{"compound": "isolated Zr adatom on Ru(0001)", "method": "RPBE", "remark": "the same calculation in r2SCAN+rVV10 missed its lab check on barriers", "hopping barrier along the easiest diffusion direction [eV]": 0.361}
{"compound": "amorphous SiOCN with 11 at.% H (Si₄₀O₄₀N₁₈C₁₀H₁₄ model)", "system": "reaction Si-N + HBr → Si-Br + H-N of one molecule with one Si-N bond, for one 1.75 Å Si–N bond giving a low transition state and a low product, where the attacked Si has 2 O and 2 N nearest neighbours and the leaving N has 3 Si at 125° and 126° to the bond", "method": "PBE0-D3(BJ) on r²SCAN+rVV10 geometries", "remark": "the glass is a bond-switching model; the highest of 2 saddles", "calculated zone-centre energy gap of the cell at the reaction's saddle point [eV]": 5.80}
{"compound": "InSb (F-43m) with Te on 1.56% of the Sb sites (2.3×10²⁰ cm⁻³)", "system": "periodic array of neutral dopants, at the undoped r2SCAN+rVV10 lattice, no spin-orbit coupling", "method": "LAK on r²SCAN geometries", "remark": "the same calculation in HSE06 missed its lab check; the sampled k-points may miss some valleys", "Fermi level position above the VBM [eV]": 1.102, "increase in the optical gap ΔEg,opt [eV]": 0.801, "electron conductivity effective mass [m_0]": 0.169, "bare free-carrier plasmon energy [eV]": 1.36}
{"compound": "diamond cubic silicon", "space_group": "Fd3̄m, No. 227", "system": "substitutional gallium atom next to a substitutional indium atom, overall spin moment 0 μB when the defect charge is 0, 1 μB when it is -1", "method": "DD-r²SCAN", "remark": "such barriers missed their lab check, and real ones can be far lower", "nonradiative electron capture barrier in the Marcus approximation, charge state 0 before capture [eV]": 0.17, "nonradiative hole capture barrier in the Marcus approximation, charge state -1 before capture [eV]": 0.19}
{"compound": "pristine m-ZrO₂(1̄11) surface", "system": "band of the Zr-O stretch of O bonded to Mo and Zr (mixed with the Mo-O stretch of O bonded to Mo and three Zr; Mo-Cl stretch of Cl bonded to Mo; one mode per cell) at the reacting site after the step MoO2Cl2 → MoO2Cl* + Cl*, in-plane cell area of 1.3 nm²", "method": "r²SCAN+rVV10", "remark": "the product may have lower forms", "average interatomic distance in the bonds that stretch [Å]": 2.323, "Cartesian harmonic force constant k coupling the two atoms along their bond [eV/Å²]": 0.2, "share of the assigned vibration in the band [%]": 23}
{"compound": "hexagonal GaN (gallium nitride)", "space_group": "P6₃mc, No. 186", "system": "B_Ga at an a-type edge threading dislocation, Burgers vector 1/3⟨11-20⟩, line along [0001], glide plane (1-100), core structure: 5/7 ring, one defect per 10.4 Å of line", "method": "HSE06 on r²SCAN geometries", "remark": "the same calculation in r2SCAN missed its lab check in Si", "binding energy to the dislocation in charge state 0 (positive = attractive) [eV]": 2.78}
{"compound": "rhombohedral barium titanate", "system": "platinum in an interstitial position", "method": "r2SCAN", "minimum Pt–O interatomic distance in charge state +5 [Å]": 1.90, "minimum Pt–O interatomic distance in charge state +4 [Å]": 1.94, "minimum Pt–O interatomic distance in charge state +3 [Å]": 1.94, "minimum Pt–O interatomic distance in charge state +2 [Å]": 2.03}
{"compound": "HfZrO4", "space_group": "Pc", "system": "La on Hf's site next to Y on Zr's site, polar orthorhombic phase, Hf and Zr in alternate (001) planes, charge -1, spin 1/2, about C1 symmetry, nucleus: Hf with 7 O at 2.02 to 2.22 Å, 2.2 Å from the atom with the most spin", "method": "r²SCAN on HSE06 geometries", "remark": "this charge is never the stable one; the defect's images may have set the spin's place; the isotropic part lacks core polarization", "¹⁷⁷Hf isotropic hyperfine parameter a_iso [MHz]": -21.7, "dipolar ¹⁷⁷Hf hyperfine coupling constant T (A∥ = a_iso + 2T) [MHz]": -0.65}
{"compound": "cubic gallium arsenide", "system": "tantalum at the gallium position, overall spin moment 0 μB when the defect charge is +2, 1 μB when it is +1", "method": "HISS", "generalized coordinate change ΔQ, charge states +2/+1 [amu^½ Å]": 1.44, "peak atomic displacement for the +2/+1 charge-state pair [Å]": 0.05}
{"compound": "amorphous Ga2O3", "system": "O atom (bonded to 3 Ga at 1.81 to 2.19 Å), defect-free, quenched sample 6", "method": "r²SCAN with semicore states", "remark": "such values missed their lab check; a learned potential made the glass", "electric quadrupole coupling constant C_Q of the O-17 nucleus [MHz]": 5.64}
{"compound": "Hf₀.₅Zr₀.₅O₂ + 3.12 at.% Mg + 3.12 at.% W (cation basis), orthorhombic Pbca, antipolar", "system": "σ = 0, single SQS configuration, Hf₁₅Zr₁₅MgWO₆₄", "method": "r²SCAN+rVV10", "cell volume normalized per cation site [Å³]": 33.09}
{"compound": "a-In-Ga-O (cation ratio In:Ga = 2:1)", "system": "O atom (bonded to 2 In and 1 Ga; 3.70 Å from the defect) at an O vacancy holding one H (charge -1; as H on metal; the missing O was bonded to 4 In; nearest metals In at 2.1 Å, In at 2.2 Å, In at 2.3 Å, In at 2.4 Å and Ga at 2.7 Å)", "method": "HSE06 on r²SCAN geometries", "remark": "such values missed their lab check; a learned potential made the glass; it may ionize in a larger cell; metals trap two of the electrons, and in HSE06 such forms are almost never as stable as charge +1", "electric quadrupole coupling constant C_Q of the O-17 nucleus [MHz]": 5.46}
{"compound": "a-Ga-Zn-O (cation ratio Ga:Zn = 2:1)", "system": "Ga atom (bonded to 5 O; 3.97 Å from the defect) at an O vacancy (charge +2; the missing O was bonded to 2 Ga and 1 Zn; nearest metals Zn at 2.2 Å, Ga at 2.9 Å, Ga at 3.4 Å, Ga at 3.4 Å and Zn at 3.4 Å)", "method": "LAK on r²SCAN geometries", "remark": "such values missed their lab check; a learned potential made the glass; includes a lasting rearrangement of the glass", "nuclear quadrupole coupling constant C_Q of ⁷¹Ga [MHz]": 17.6}
{"compound": "reaction MoH2(EtCp)2* + O* → MoH2(EtCp)* + cyclo[C(CH2CH3)(O)CHCHCHCH]* on Mo(110) precovered with 9.1 O per nm²", "system": "in-plane cell area 1.75 nm²", "method": "optB88-vdW//rev-vdW-DF2", "remark": "the same calculation in rev-vdW-DF2 missed its lab check on clean surfaces' barriers; an adsorbate's ring lies on the surface, and has nearly left its metal; the barrier may be too low, as DFT didn't follow the whole path; DFT didn't follow the whole path", "activation energy relative to the separately adsorbed reactants [eV]": 1.86}
{"compound": "alpha-quartz SiO2", "space_group": "P3221", "system": "S on O's site next to S on O's site, charge +1, spin 1/2, about C2 symmetry, nucleus: O with 2 Si at 1.60 to 1.63 Å, 3.06 Å from the atom with the most spin, mean of 2 alike", "method": "HSE06", "isotropic ¹⁷O HFCC [MHz]": -2.13, "axial component of the ¹⁷O hyperfine tensor, (A∥ − A_iso)/2 [MHz]": -1.03, "e²qQ/h for ¹⁷O [MHz]": -5.19, "ηQ": 0.24, "N↑ − N↓ in the atom's Voronoi cell [electrons]": 0.007, "net p-electron spin within the atom's projector augmented-wave sphere [electrons]": 0.004}
{"compound": "a-InGaZnO₄ with 6.9 surface OH sites per nm²", "system": "band of the bend of OH bonded to two Zn (mixed with the bend of OH bonded to Ga; the higher in wavenumber of 2 such; one mode per cell) at the reacting site after the step O-HfCl3* + H2O → O-HfCl2(OH)* + HCl (earlier: HfCl4 binds at O-H and loses Cl as HCl), in-plane cell area of 1.2 nm²", "method": "PBEsol", "remark": "not checked against measurements; one small patch, and a learned potential made the glass; other bonds also changed, which the equation doesn't show; the product may have lower forms", "out-of-plane IR intensity per cell [km/mol]": 0.3}